Calculated properties

MACE-MPA-0 (machine-learned potential) gives MgAl2N2 in R-3m a bulk modulus of 157 GPa.